Calculated properties

At the r²SCAN+U level, MgRhPuO6 (P-31c) shows a volume of 11.6 Å³ per atom. According to DFT (r2SCAN), Y3Ga5 (Pnma) has a volume of 21.1 Å³ per atom. According to DFT (r2SCAN), Eu2P3N7 (P-421m) has a volume of 11.8 Å³ per atom. According to DFT (r2SCAN), ScPdCuZn (F-43m) has a volume of 15.2 Å³ per atom. At the r²SCAN+rVV10 level, Re3Te4Br (P-1) shows a volume of 26.5 Å³ per atom. At the DFT (r2SCAN) level, BaRhIn5 (P4/mmm) shows a volume of 25.9 Å³ per atom. According to DFT (r2SCAN), Sr4Sn5Ge2 (P2/m) has a volume of 30.5 Å³ per atom. At the DFT (r2SCAN) level, LaNi4Zn (P-6m2) shows a volume of 14.5 Å³ per atom.